First-principles data

| compound | method | remark | thermochemical threshold at 0 K [eV] |
|---|---|---|---|
| the gas-phase dissociative electron attachment e⁻ + SnHBr → SnH⁻ + Br | PBE0-D3(BJ)//ωB97X-D3(BJ) | not checked against measurements | 2.13 |